DFT results

r2SCAN+rVV10 gives the (21-30) surface of GdO (P63/mmc) a workfunction of 2.93 eV. r2SCAN meta-GGA gives LiNi$_{2}$H$_{3}$ (I4/mmm, #139) (remark: the magnetic order is undecided) a max. atomic moment of 0.14 Bohr magnetons, a magnetization of 0.00 T, an absolute value of the spin polarization at E$_{F}$ of 0.00 % and an energy of the lowest non-ferromagnetic order relative to the ferromagnetic state of 0.0 meV per magnetic atom. r2SCAN meta-GGA predicts that Cs$_{2}$Zr$_{9}$Ru$_{12}$Al$_{5}$Sb$_{2}$ (P3m1, #156) has a magnetization M of 0.00 μ_B/atom. r2SCAN meta-GGA predicts that ZnBe$_{4}$S$_{5}$ (Cmc2$_{1}$, #36) has a magnetization M of 0.00 μ_B/atom. r2SCAN meta-GGA predicts that Si$_{39}$BC$_{39}$As (P1, #1) has a mean atomic volume of 10.4 Å^3/atom. HSE06 hybrid DFT predicts that CsHfAsS (P21/m) has a calculated E$_{g}$ (direct) of 0.72 eV and a calculated band gap including spin-orbit coupling of 0.71 eV. r2SCAN meta-GGA gives Li$_{4}$CaMg$_{2}$Si$_{2}$N$_{6}$ (P-1, #2) a crystal density of 2.69 g/cm3 and a crystal binding energy relative to isolated atoms of 4.39 eV/atom. r2SCAN meta-GGA predicts that MoRhB4 (Pmma) has a magnetization M of 0.00 μ_B/atom. r2SCAN, against HSE06's band edges gives P$_{S}$ in Ag$_{2}$CdGeS$_{4}$ (Pna2$_{1}$, #33) a donor ionization energy ΔE$_{D}$ from the conduction band edge of 1.74 eV, a min(E$_{T}$ − E$_{V}$, E$_{C}$ − E$_{T}$) for the deepest defect level of 0.97 eV, an energy of the defect's acceptor level (E$_{VBM}$ = 0) of 1.04 eV and an acceptor-related photoluminescence band maximum ħω_max of 0.88 eV. r2SCAN meta-GGA predicts that LaAu$_{2}$Cd$_{9}$ (I4$_{1}$/amd, #141) has a mean atomic volume of 21.7 Å^3/atom. r2SCAN meta-GGA gives Cd3BeO4 (P-43n) a magnetization M of 0.00 μ_B/atom. r2SCAN meta-GGA gives Sr6Ni3O11 (Immm) an E$_{f}$ of -2.29 eV/atom. HSE06+D3 gives calcium carbide (P6$_{3}$/mmc, #194) a calculated E$_{g}$ (direct) of 3.70 eV, a crystal density of 1.89 g/cm3 and an energy above the convex hull of competing phases of 256 meV atom⁻¹. When CaC2 (C11 tetragonal, I4/mmm) is measured, the density is 2.22 g/cm³. r2SCAN meta-GGA gives Zr$_{6}$Hg$_{2}$C$_{5}$ (R-3m, #166) a mean atomic volume of 15.3 Å^3/atom. PBEsol against the same mixture relaxed again gives Hf$_{5}$Si$_{3}$ (P6$_{3}$/mcm, #193) (compare: mixture) an E(compound) − E(competing-phase mixture) in PBEsol of 34 meV atom⁻¹. r2SCAN meta-GGA gives La$_{4}$Nd$_{2}$O$_{9}$ (C2/m, #12) a mean atomic volume of 16.1 Å^3/atom.